First-principles data

rhombohedral ZnSnBi₂ (R3m, rhombohedral), (112̄0) facet, 7.0 Å thick film by GGA-PBE → work function 4.4 eV
gamma-gallium selenide (R3m, rhombohedral), sheet, number of layers: 2 by r2SCAN+D4 → electron affinity 3.7 eV [expt.: GaSe (phase not stated): electron affinity = 3.35 eV]
orthorhombic manganese selenite (Pnma, orthorhombic), (100) facet, 9.0 Å thick film by PET-OMat-S (machine-learned potential) (remark: not the ground state) → surface energy 0.5 J/m²
tetragonal GdYN₂ (P4/mmm, tetragonal), (110) facet, 9.8 Å thick film by GGA-PBEsol → net magnetic moment 1.7 μB per atom